Q: What does DFT-r2SCAN give for the (100) surface of TiSiGe (C2/m) (13.7 Å film) (remark: doubtful: it includes the strain energy of another functional's geometry)?
A: The surface energy γ is 1.47 J/m².

Q: What does PET-MAD-S 1.6 (machine-learned potential) give for α-rubidium tetrafluoroaluminate (100) (P4/mbm, #127) (10.4 Å thick)?
A: The surface energy γ is 0.52 J/m².

Q: What does DFT-PBE give for NaKGeF6 (110) (F-43m, #216) (11.7 Å thick)?
A: The surface energy γ is 0.29 J/m².

Task: estimate the DFT (LDA) result for the (100) surface of BaBiO2Cl (Cmcm) (8.7 Å film).
Answer: surface energy γ 1.05 J/m²